Simulation summary

Compound	Space group	Functional	Result
rhombohedral TlBiTe2	R-3m	r2SCAN+rVV10	lowest optical vibration 46 cm⁻¹; highest vibration at Γ, with the longitudinal shift 130 cm⁻¹
monoclinic Cs2LiTlF6	C2/m	r2SCAN meta-GGA	lowest optical vibration 38 cm⁻¹; lowest polar vibration 66 cm⁻¹; width of negative permittivity between 30 and 330 cm⁻¹ 30 cm⁻¹